Calculated properties

V_O with 2 N substituted for 2 adjacent O near the amorphous SiO2/amorphous InGaZnO4 interface (model 2) (3.2 Å into the amorphous InGaZnO4 from interface 1) was studied in r2SCAN (remark: one site in one model; one charge is only metastable; involves a charge at which two N have bonded as N2 or its anion; the defect moves or rebonds away from this site; a nearby site is lower; a lower state of another sort isn't counted; includes a wider rearrangement of the stack; an unsure charge correction; the same calculation in HSE06 missed its lab check), where its ε(+6/+5) − E_VBM, a-InGaZnO4 equals 3.12 eV. N_O defect near the interface between amorphous Al2O3 and the amorphous InGaZnO4 beneath it (0.6 Å into the amorphous InGaZnO4 from interface 2, at a site bonded to 1 Al + 1 Ga + 1 In) was studied in TASK (remark: one site in one model; the glass itself may hold the carrier; not converged with the cell's size; the same calculation in HSE06 missed its lab check), where its ε(+1/0) − E_VBM, a-InGaZnO4 equals 0.95 eV. defect complex of C_O and H near the interface of amorphous HfO2 on amorphous InGaZnO4 (3.1 Å into the amorphous InGaZnO4 from interface 1) was studied in HSE06 (remark: one site in one model; one charge is only metastable; the passivant doesn't stay bonded at the defect; includes a wider rearrangement of the stack; an unsure charge correction; its depth differs with its charge; this method missed its lab check), where its ε(+7/+6) − E_VBM, a-InGaZnO4 equals 6.19 eV.